{"compound": "Pt2TiO6", "space_group": "Pbcn", "method": "r²SCAN+U", "lattice thermal conductivity along the a axis at 300 K from the Boltzmann transport equation with r2SCAN+U [W/(m K)]": 27.77, "κ_lat,b (300 K, BTE, r²SCAN+U) [W/(m K)]": 20.14, "phonon thermal conductivity in the c direction at 300 K from the BTE with r2SCAN+U force constants [W/(m K)]": 31.98, "maximum directional κL at 300 K from the r2SCAN+U phonon Boltzmann transport equation [W/(m K)]": 31.98, "thermal-conductivity-weighted median phonon mean free path Λ50 at 300 K (Boltzmann transport, r2SCAN with Hubbard U) [nm]": 139.8, "r2SCAN+U BTE mean phonon thermal conductivity at 300 K neglecting phonon-isotope scattering [W/(m K)]": 26.94}